Simulation summary

Compound; System; Theory; Remark; Result
non-crystalline SiO₂ with 4.1 surface OH groups per square nanometer; reaction O-H* + SiH3(NiPr2) → O-SiH2(NiPr2)* + H2 (SiH3(NiPr2) = (diisopropylamino)silane), lateral cell area: 1.45 nm²; r²SCAN+rVV10; "not checked against measurements; one patch of a glass that a learned potential made; the gaseous product is hardly bound there; the slab has a lower form"; reaction energy to the adsorbed products, relative to the separated reactants -1.38 eV
low-density amorphous structure of InGaZnO₄ at 4.75 grams per cubic centimetre; "O atom (bonded to 2 In and 2 Zn; 2.77 Å from the defect) at an O vacancy holding two H (charge 0; as two H on metals; the missing O was bonded to 2 In, 1 Ga and 1 Zn; nearest metals Zn at 2.0 Å, Ga at 2.4 Å, In at 2.5 Å, In at 2.5 Å and Ga at 3.3 Å)"; r²SCAN; "such values missed their lab check; a learned potential made the glass"; "¹⁷O quadrupolar coupling constant C_Q -3.19 MHz; asymmetry η_Q of the quadrupole coupling tensor 0.52"